With r2SCAN+rVV10, we obtain for the reaction O-H* + MoOCl4 → O-MoOCl3* + HCl on amorphous TiO2 with 4.1 OH per nm² (1.46 nm² cell) (remark: one patch of a glass that a learned potential made) a d_TS(H–Cl) of the bond formed in the reaction of 1.54 Å, a d_TS(Mo–O) of the bond formed in the reaction of 1.90 Å, a d_TS(O–H) of the bond cleaved in the reaction of 1.24 Å, a d_TS(Mo–Cl) of the bond cleaved in the reaction of 2.75 Å, a lower bound on the magnitude of the imaginary vibrational frequency at the transition state of 870 cm-1 and a zero-point correction to the activation energy measured from the separated reactants of -0.09 eV.
Calculations on the seventh intermediate in the aqueous cleavage of the Si-N bond of Si(NH2)3-N(CH3)SiH3 (a cluster model of SiCN) by water (helped by H3PO4) (3 further explicit waters, etchant at 1 mol/L, associative path; at this point: adduct) with B3LYP-D4/C-PCM yield a Si–N(leaving group) distance of 1.735 Å, a new Si–O bond length of 1.664 Å and an angle between the newly formed bond and the leaving-group bond of 117 °.
With HSE06, we obtain for a Ti_C center in cubic diamond (carbon) (global-minimum configuration found for each charge state) (remark: a doubtful electronic state; a charge isn't stable at this strain) a (+1/0) transition level above the valence band maximum under -2% biaxial (001) in-plane strain, for the lowest-energy orientation of -0.062 eV, a (+1/0) transition level above the valence band maximum under +2% biaxial (001) in-plane strain, for the lowest-energy orientation of -0.153 eV and a defect level E(+1/0) − E_v in the most stable orientation, uniaxially stressed along [110] to -1% strain of -0.007 eV.
With PBEsol ΔSCF on HSE06 geometries, we obtain for an Al atom (bonded to 3 O at 1.80 to 1.82 Å and 1 As at 2.41 Å; 0.9 Å into the amorphous Al2O3 from the interface) in a stack of Al2O3 on As-terminated GaAs(001) (remark: atoms' shifts narrowly missed their lab check; one small model of the interface; the frozen core made Al's shifts 12% off in test molecules) a ΔBE(Al 2p) vs. the amorphous Al2O3 interior mean of -0.88 eV, an initial-state Al 2p core-level shift with respect to the average line position inside the a-Al2O3 of -0.07 eV and an Al 2p final-state shift vs. the mean BE inside the a-Al2O3 layer of -0.81 eV.
With PBEsol ΔSCF on r2SCAN geometries, we obtain for a Cl_O-V_O pair in sapphire (alumina) (charge +1, atom: Al with 3 O at 1.79 to 2.10 Å and 1 Cl at 2.19 Å, 1.4 Å from the defect) (remark: such values missed their lab check, which had only other elements) an Al 2p core-level binding energy shift from the defect-free crystal of -0.07 eV.
Calculations on Bi on As's site at the coherent twin boundary on (111) in InAs (F-43m) (a rotation twin, charge 0) with PBEsol on r2SCAN geometries (remark: not checked against measurements) yield a segregation energy at the site closest to the fault plane (negative = bound) of -0.009 eV.
With rev-vdW-DF2, we obtain for an adlayer of acac on Ni/Si-terminated NiSi(010) (axes b < a < c) (1.73 nm² cell, acac: acetylacetonate) (remark: not checked against measurements) an average formation energy per adsorbate at a coverage of 0.6 nm⁻², relative to gas-phase CH4, H2O and H2 of 2.51 eV, an average formation energy per adsorbate at a coverage of 1.2 nm⁻², relative to gas-phase CH4, H2O and H2 of 2.53 eV, an average formation energy per adsorbate at a coverage of 1.7 nm⁻², relative to gas-phase CH4, H2O and H2 of 2.64 eV, an average formation energy per adsorbate at a coverage of 2.3 nm⁻², relative to gas-phase CH4, H2O and H2 of 2.75 eV, an average formation energy per adsorbate at a coverage of 2.9 nm⁻², relative to gas-phase CH4, H2O and H2 of 3.20 eV and an average formation energy per adsorbate at a coverage of 3.5 nm⁻², relative to gas-phase CH4, H2O and H2 of 3.57 eV.
Calculations on the aqueous conversion of [Ga(H2PO4)2(H2O)4]⁺ (octahedral, singlet, ligand bound by 2 phosphoryl O, protonated at phosphoryl O ×4) to [Ga(H2PO4)(H3PO4)(OH)(H2O)3]⁺ (octahedral, singlet, ligand bound by 2 phosphoryl O, protonated at phosphoryl O ×5) (balanced by liquid water; ligand, in any protonation state: phosphate) with r2SCAN-D4/SMD//B3LYP-D4 with no outer waters (remark: not checked against measurements) yield a Gibbs energy change under standard-state conditions at 25 °C of 3.1 kJ/mol.
Calculations on an In atom (neighbours O at 2.06, 2.13, 2.28, 2.32 and 2.48 Å; H at 1.80 Å; nearest metal Ga at 3.01 Å; 1.8 Å from the defect) at interstitial H (charge -1; as H on metal; nearest metals In at 1.8 Å, Zn at 2.7 Å, Zn at 2.7 Å, Ga at 2.9 Å and Ga at 3.3 Å) in amorphous InGaZnO4 with a low mass density of 5.24 g cm⁻³ with r²SCAN (remark: such values missed their lab check, which had only other elements; a learned potential made the glass; usually not the lowest form at this charge) yield a ¹¹⁵In nuclear quadrupole coupling constant (C_Q) of -238 MHz and an EFG asymmetry parameter η of 0.75.
With transition-state theory on r2SCAN+rVV10, we obtain for the reaction Ru(chd)(CO)3 → Ru(chd)(CO)2* + CO (Ru(chd)(CO)3 = tricarbonyl(1,3-cyclohexadiene)ruthenium) at a full inhibitor layer of trimethoxy(propyl)silane (bound by Si(nPr)(OMe)3 + H* → SiC5H13O2* + CH4O; 2.8 per nm²), less one molecule per cell, on amorphous SiO2 with 4.1 OH per 100 Å² of surface (supercell area 1.45 nm², p_gas = 10 Pa) (remark: not checked against measurements; an unconfirmed saddle; one patch of a glass that a learned potential made; the slab has a lower form; with estimated vibrations) an activation energy of the reaction from the adsorbed state, from the local Arrhenius slope at 250 °C of 1.53 eV, a log10 of the first-order pre-exponential factor for reaction of the adsorbed species in s⁻¹ at 250 °C of 12.6, a log10 of the rate constant from the adsorbed state in s⁻¹ at 250 °C of -2.2, a log10 of the back-reaction rate constant in s⁻¹ at 250 °C of 11.3 and a log10 of the reactive sticking coefficient at 250 °C of -14.5.
Calculations on HfO2:Sr (Pca2₁, Sr on 6.25% of cation sites, 3.12% of O sites vacant for charge balance), dopants filling adjacent (010) cation planes in turn (Hf30Sr2O62 supercell, zero stress) with PBEsol yield a direction-averaged clamped-strain static permittivity of 22.7, a static dielectric tensor component ε_11 at fixed strain, with 1 along the long axis a of 21.2, a static relative permittivity ε_r along the b axis at constant strain of 23.3 and a clamped static relative permittivity along the polar axis c of 23.6.
With r²SCAN, we obtain for an O atom (bonded to 4 In at 2.12 to 2.29 Å) in amorphous In-Ga-Zn oxide (In:Ga:Zn = 3:1:1) (defect-free, quenched sample 3) (remark: such values missed their lab check; a learned potential made the glass) a ¹⁷O quadrupolar coupling constant C_Q of 2.89 MHz and an EFG asymmetry parameter η of 0.57.
Calculations on interstitial C at the metastable form of the coincidence interface of Al-terminated θ-CuAl2(001) with Ta-terminated WC-type TaN(0001) (1 solute per 1.08 nm², 3:15 surface unit cell match, twist angle 15°, TaN strain 0.1% and -3.7%) with PBEsol (remark: the same calculation in r2SCAN missed its lab check; an idealized interface, with no sites tried inside the TaN; the clean interface may be only metastable; the conductor would break within itself first; the fracture surfaces are metastable) yield a Rice-Wang strengthening energy per solute atom (positive = strengthening, negative = embrittling), solute remaining on the TaN surface of -0.96 eV.
Calculations on the reaction Mg(OH)* + Cl* → Mg vacancy + MgCl(OH)(g) at a top Mg atom (originally bonded to 5 Cl) on MgCl2(10-14) (1.56 nm² supercell) with rev-vdW-DF2//r2SCAN+rVV10 (remark: not checked against measurements) yield an energy to desorb the etch product of 3.87 eV.
With PBEsol on rescaled r2SCAN geometries, we obtain for a freestanding 0.4-nm-thick (111)-oriented thin film of zirconium nitride (Fm-3m, cubic) (3 atomic planes thick, zirconium outermost on each side) a max. site magnetic moment of 0.19 Bohr magnetons, a min. on-site moment μ_min (negative if antiparallel to μ_max) of -0.01 Bohr magnetons and a summed site magnetic moments Σm_i per 3-atom cell of 0.37 Bohr magnetons.
With transition-state theory on rev-vdW-DF2//r2SCAN+rVV10, we obtain for the reaction BCl3 → BCl2* + Cl* on adsorbate-free Si(100) with p(2×2) dimer buckling (supercell area 1.18 nm², p_gas = 10 Pa) (remark: this method missed its lab check on sticking probabilities; no saddle was found; the product can fall back, so it assumes a further step that takes 1 s) a log10 of the net rate per site in s⁻¹ at 150 °C, for this reaction in the absence of competing ones of 4.4, a log10 of the net rate per site in s⁻¹ at 250 °C, for this reaction in the absence of competing ones of 4.3, a log10 of the net rate per site in s⁻¹ at 350 °C, for this reaction in the absence of competing ones of 4.2 and a log10 of the net rate per site in s⁻¹ at 450 °C, for this reaction in the absence of competing ones of 2.4.
Calculations on scission of surface-bound Mo(C2H5)F4 into surface-bound MoF4 and C2H5 on Mo(110) with r2SCAN+rVV10//rev-vdW-DF2 (remark: this method puts whole depositions too far uphill) yield a ΔE of reaction with adsorbates at infinite separation of -0.84 eV.
Calculations on an Al_Si-V_N pair in beta-silicon nitride (P6_3/m, hexagonal) (charge +1, spin 1/2, on the N site with 3 Si at a mean 1.73 Å, about Cs symmetry, nucleus: Si with 3 N at 1.69 Å, with the most spin, mean of 2 alike) with HSE06 (remark: this charge is never the stable one) yield a site spin magnetisation (Voronoi-cell integration) of 0.267 electrons, a N_s↑ − N_s↓ in the atom's PAW sphere of 0.017 electrons, an atomic p spin population ρ_p (PAW sphere) of 0.051 electrons and a d-orbital spin population in the atom's PAW sphere of 0.014 electrons.
Calculations on the gas-phase dissociation WO2(OH)(OtBu)⁺ → WO2(OH)⁺ + OtBu with ωB97M-V//ωB97X-D3(BJ) (remark: not checked against measurements) yield a ΔE of dissociation at 0 K of 4.09 eV.
With r²SCAN, we obtain for a Zn atom (bonded to 4 O; 2.55 Å from the defect) at interstitial H (charge -1; as H on metal; nearest metals Ga at 1.6 Å, Zn at 1.9 Å, Zn at 2.6 Å, Ga at 2.7 Å and Ga at 3.1 Å) in non-crystalline In–Ga–Zn oxide with [In]:[Ga]:[Zn] = 1:3:6 (remark: such values missed their lab check; a learned potential made the glass; usually not the lowest form at this charge) a ⁶⁷Zn quadrupolar coupling constant C_Q of -17.8 MHz and an EFG asymmetry parameter η of 0.76.
With HSE06 (relaxed in HSE06), we obtain for an O vacancy holding one H in amorphous In-Ga-Zn oxide (In:Ga:Zn = 3:2:1) (remark: a learned potential made the glass; not checked against measurements; in r2SCAN it would probably ionise first at some sites) a site-to-site standard deviation of the minimum single-hop barrier from metal-bound H to a hydroxyl, q = +1 of 0.47 eV and a std. dev. of the lowest single-hop energy barrier over sites, H migration among metal sites, charge state +1 of 0.69 eV.
Calculations on tris(acetylacetonato)ruthenium adsorbed on (3 NH2 + 1 NH3) per 4 top Al atoms on AlN(0001) (surface cell area 1.00 nm²) with transition-state theory on optB88-vdW//r2SCAN+rVV10 (remark: not checked against measurements; crowded by its periodic images; the polar slab has an unscreened field) yield an E_a(molecular desorption, 250 °C) in the Arrhenius rate law of 1.02 eV, a log10[k_des,mol (s⁻¹)] at 150 °C of 8.3, a log10[k_des,mol (s⁻¹)] at 250 °C of 10.6 and a log10[k_des,mol (s⁻¹)] at 350 °C of 12.2.
Calculations on a slab model of the monoclinic HfO2 (001) surface (P21/c, free-standing, 6 cation layers) (2×1 cell, bare, doped with 1 Ti for Hf per 53 Å² cell, dopants in the middle layers) with r2SCAN+rVV10 (remark: not checked against measurements) yield an average effective coordination number of Ti of 5.2, an average Ti bond length of 1.969 Å, a mean Ti Bader charge of 2.34 e and an average change in bond vectors far from the dopants of 0.01 Å.
Calculations on interstitial O in amorphous In-Ga oxide (In:Ga = 2:1) (at a site where it rests at charge 0 as a peroxide ion, with O bonded to Ga at 2.14 Å, In at 2.24 Å, In at 2.44 Å, and O bonded to Ga at 2.05 Å, In at 2.23 Å, In at 2.40 Å, In at 2.63 Å) with DD-PBE0 (remark: a learned potential made the glass; not checked against measurements, and a related check on crystals missed; a single hole may be bound too weakly; one site in one model) yield a correlation energy U of -0.58 eV.
Calculations on the H–Mn pair (neutral atoms, isolated) (lowest-energy state found, zero impact parameter, as a function of c.m. collision energy) with scalar-relativistic r2SCAN (remark: not checked against measurements) yield a r_min at 1 eV of 1.104 Å, a r_min at 3 eV of 1.008 Å, a r_min at 10 eV of 0.830 Å, a r_min at 30 eV of 0.631 Å, a r_min at 100 eV of 0.4316 Å and a r_min at 300 eV of 0.2827 Å.
With r2SCAN on r2SCAN+rVV10 geometries, we obtain for one Ar atom in hydrogenated amorphous silicon carbide (SiC:H) with 42% H (modelled as Si40C44H60) (at one cell's lowest site, centred 2.26 Å from the nearest atom of the undisturbed glass, closest contact Ar to H 2.44 Å) (remark: not checked against measurements; the glass is a bond-switching model) a solution energy E_sol (gas-phase reference, negative = bound) of 0.29 eV.
With rev-vdW-DF2, we obtain for solid Ru(C14H16) (C14H16 has SMILES CC(CCc1ccc[cH-]1)c1ccc[cH-]1) (molecular solid in P21/c, primitive cell of 4 formula units, assumed to pack like the corresponding iron compound) a Ru-C bond length (avg.) of 2.176 Å, a shortest C···H contact between neighbouring molecules of 2.56 Å, a closest approach of hydrogen atoms in different molecules of 2.20 Å, a closest approach of carbon atoms in different molecules of 3.59 Å and a shortest Ru···C contact between neighbouring molecules of 4.03 Å.
Calculations on the reaction O-H* + HfCp(NMe2)3 → O-Hf(C5H5)(NMe2)2* + HNMe2 (HfCp(NMe2)3 = (cyclopentadienyl)tris(dimethylamido)hafnium) at a full inhibitor layer of isopropanol (bound by iPrOH + OH* → C3H7O* + H2O; 5.0 per nm²) on amorphous HfO2 with 6.7 OH per nm² (1.19 nm² cell, gas at 10 Pa) with transition-state theory on HSE06-D3(BJ)//r2SCAN+rVV10 (remark: not checked against measurements; a surface atom is drawn up, over an unknown barrier; from a constrained structure, not a true saddle; one patch of a glass that a learned potential made; with estimated vibrations) yield a log10 of the rate constant from the adsorbed state in s⁻¹ at 250 °C of -55.2.
Calculations on the N–Br pair (neutral atoms, isolated) (lowest electronic state found, relative to the separated-atom limit) with scalar-relativistic CCSD(T) (remark: not checked against measurements) yield an energy relative to the separated atoms at R = 0.5 Å of 526.0 eV, an energy relative to the separated atoms at R = 0.6 Å of 305.7 eV, an energy relative to the separated atoms at R = 0.7 Å of 187.2 eV, an energy relative to the separated atoms at R = 0.8 Å of 114.0 eV, an energy relative to the separated atoms at R = 0.9 Å of 67.35 eV and an energy relative to the separated atoms at R = 1 Å of 38.46 eV.
Calculations on interstitial nitrogen at the coincidence boundary between RuAl(110) and the Si-terminated (111) surface of 3C-SiC (1 solute per 1.64 nm², 13:20 surface unit cell match, twist angle 16.1°, SiC strain 0.8% and -1.3%) with PBEsol (remark: the same calculation in r2SCAN missed its lab check; an idealized interface, with no sites tried inside the SiC) yield a Rice-Wang strengthening energy per solute atom (positive = strengthening, negative = embrittling), solute remaining on the RuAl surface of -0.21 eV.
With harmonic transition-state theory on r2SCAN+rVV10//rev-vdW-DF2, we obtain for the reaction Ru(PhEt)(chd)* → Ru(cyclo[C(CHCH3)CHCHCHCHCH])(chd)* + H* on Ru(0001) precovered with 0.6 PhEt per nm² (1.59 nm² cell, PhEt: ethylbenzene, chd: 1,3-cyclohexadiene) (remark: the same calculation in rev-vdW-DF2 missed its lab check on clean surfaces' barriers; any barrier to entering the layer is left out; may be too fast, as any rise to the separated fragments isn't counted) a log10 of the reactive sticking coefficient at 300 °C, neglecting site blocking by the layer of 0.0.
With rev-vdW-DF2//r2SCAN+rVV10, we obtain for an inhibitor layer of butylphosphonic acid (bound by BuPO3H2 + OH* → PC4H10O3* + H2O) on amorphous WO3 with an OH density of 4.1 nm⁻², as a model of native W oxide (surface cell area 1.46 nm²) (remark: r2SCAN+rVV10 missed its lab check on layers' densities and losses; one more molecule would fit; one patch of a glass that a learned potential made) an areal density at saturation (limit: no sites left, or further molecules bound more than 0.6 eV less strongly than the first) of 1.4 molecules per nm².